First-principles data

Task: estimate the r²SCAN result for SnNi₅Ge in P4/mmm.
Answer: σ_abs/V for a small spherical nanoparticle in water at λ = 400–700 nm 21 μm²/μm³ and σ_abs/V for a small spherical nanoparticle in water at λ = 700–1350 nm 3.7 μm²/μm³

Task: estimate the r²SCAN result for Zr4IrBi2 in I4/mcm.
Answer: σ_abs/V for a small spherical nanoparticle in water at λ = 400–700 nm 13 μm²/μm³ and σ_abs/V for a small spherical nanoparticle in water at λ = 700–1350 nm 4.7 μm²/μm³

Q: What does r²SCAN give for Zn₆Hf₂Y in P6/mmm?
A: The σ_abs/V for a small spherical nanoparticle in water at λ = 400–700 nm is 20 μm²/μm³ and the σ_abs/V for a small spherical nanoparticle in water at λ = 700–1350 nm is 6.4 μm²/μm³.

Q: What does r²SCAN give for HfZrCTe in P-6m2?
A: The σ_abs/V for a small spherical nanoparticle in water at λ = 400–700 nm is 18 μm²/μm³ and the σ_abs/V for a small spherical nanoparticle in water at λ = 700–1350 nm is 5.9 μm²/μm³.

Task: estimate the r²SCAN result for Ta2Nb3Mo3 in Immm.
Answer: σ_abs/V for a small spherical nanoparticle in water at λ = 400–700 nm 12 μm²/μm³ and σ_abs/V for a small spherical nanoparticle in water at λ = 700–1350 nm 4.1 μm²/μm³

Task: estimate the r²SCAN result for ordered NiGa₀.₇₅Al₀.₂₅ in P4/mmm.
Answer: σ_abs/V for a small spherical nanoparticle in water at λ = 400–700 nm 21 μm²/μm³ and σ_abs/V for a small spherical nanoparticle in water at λ = 700–1350 nm 11 μm²/μm³

Q: What does r²SCAN give for RhNi₃Si₄ in Pm?
A: The σ_abs/V for a small spherical nanoparticle in water at λ = 400–700 nm is 12 μm²/μm³ and the σ_abs/V for a small spherical nanoparticle in water at λ = 700–1350 nm is 6.7 μm²/μm³.

Q: What does r²SCAN give for HfTi2Bi in P4/mmm?
A: The σ_abs/V for a small spherical nanoparticle in water at λ = 400–700 nm is 11 μm²/μm³ and the σ_abs/V for a small spherical nanoparticle in water at λ = 700–1350 nm is 3.7 μm²/μm³.

Q: What does r²SCAN give for Hf3Pt12Al in P4/mmm?
A: The σ_abs/V for a small spherical nanoparticle in water at λ = 400–700 nm is 7.8 μm²/μm³ and the σ_abs/V for a small spherical nanoparticle in water at λ = 700–1350 nm is 2.1 μm²/μm³.

Task: estimate the r²SCAN result for La5RuZn2 in Pbam.
Answer: σ_abs/V for a small spherical nanoparticle in water at λ = 400–700 nm 18 μm²/μm³ and σ_abs/V for a small spherical nanoparticle in water at λ = 700–1350 nm 4.8 μm²/μm³

Task: estimate the r²SCAN result for Ni₂LaB in P6₂22.
Answer: σ_abs/V for a small spherical nanoparticle in water at λ = 400–700 nm 14 μm²/μm³ and σ_abs/V for a small spherical nanoparticle in water at λ = 700–1350 nm 4.0 μm²/μm³

Task: estimate the r²SCAN result for Y5NbRu6 in Immm.
Answer: σ_abs/V for a small spherical nanoparticle in water at λ = 400–700 nm 14 μm²/μm³ and σ_abs/V for a small spherical nanoparticle in water at λ = 700–1350 nm 7.4 μm²/μm³

Task: estimate the r²SCAN result for ScNb in P21/m.
Answer: σ_abs/V for a small spherical nanoparticle in water at λ = 400–700 nm 11 μm²/μm³ and σ_abs/V for a small spherical nanoparticle in water at λ = 700–1350 nm 3.3 μm²/μm³

Task: estimate the r²SCAN result for SnV₂Ti in P4₂/mmc.
Answer: σ_abs/V for a small spherical nanoparticle in water at λ = 400–700 nm 13 μm²/μm³ and σ_abs/V for a small spherical nanoparticle in water at λ = 700–1350 nm 4.4 μm²/μm³

Task: estimate the r²SCAN result for Mg4InGa3 in P4/mmm.
Answer: σ_abs/V for a small spherical nanoparticle in water at λ = 400–700 nm 11 μm²/μm³ and σ_abs/V for a small spherical nanoparticle in water at λ = 700–1350 nm 0.36 μm²/μm³

Q: What does r²SCAN give for Ga₂Pd₂HfMg in P3̄m1?
A: The σ_abs/V for a small spherical nanoparticle in water at λ = 400–700 nm is 18 μm²/μm³ and the σ_abs/V for a small spherical nanoparticle in water at λ = 700–1350 nm is 7.9 μm²/μm³.

Task: estimate the r²SCAN result for Y2Fe5B4 in Fmmm.
Answer: σ_abs/V for a small spherical nanoparticle in water at λ = 400–700 nm 15 μm²/μm³ and σ_abs/V for a small spherical nanoparticle in water at λ = 700–1350 nm 5.3 μm²/μm³

Task: estimate the r²SCAN result for La2Pt4In3 in Cmce.
Answer: σ_abs/V for a small spherical nanoparticle in water at λ = 400–700 nm 18 μm²/μm³ and σ_abs/V for a small spherical nanoparticle in water at λ = 700–1350 nm 5.6 μm²/μm³

Task: estimate the r²SCAN result for AuPtPdFe in P4mm.
Answer: σ_abs/V for a small spherical nanoparticle in water at λ = 400–700 nm 14 μm²/μm³ and σ_abs/V for a small spherical nanoparticle in water at λ = 700–1350 nm 4.6 μm²/μm³

Task: estimate the r²SCAN result for NiLaSi₂ in Cmmm.
Answer: σ_abs/V for a small spherical nanoparticle in water at λ = 400–700 nm 17 μm²/μm³ and σ_abs/V for a small spherical nanoparticle in water at λ = 700–1350 nm 5.3 μm²/μm³

Q: What does r²SCAN give for AlTaPd₂ in P4/mmm?
A: The σ_abs/V for a small spherical nanoparticle in water at λ = 400–700 nm is 23 μm²/μm³ and the σ_abs/V for a small spherical nanoparticle in water at λ = 700–1350 nm is 5.5 μm²/μm³.

Task: estimate the r²SCAN result for InRuY₃ in Fmmm.
Answer: σ_abs/V for a small spherical nanoparticle in water at λ = 400–700 nm 16 μm²/μm³ and σ_abs/V for a small spherical nanoparticle in water at λ = 700–1350 nm 5.6 μm²/μm³

Q: What does r²SCAN give for Zr₅S₈ in C2/m?
A: The σ_abs/V for a small spherical nanoparticle in water at λ = 400–700 nm is 12 μm²/μm³ and the σ_abs/V for a small spherical nanoparticle in water at λ = 700–1350 nm is 13 μm²/μm³.

Q: What does r²SCAN give for Al₃Ag₂NiZr₂Sc in Amm2?
A: The σ_abs/V for a small spherical nanoparticle in water at λ = 400–700 nm is 16 μm²/μm³ and the σ_abs/V for a small spherical nanoparticle in water at λ = 700–1350 nm is 5.5 μm²/μm³.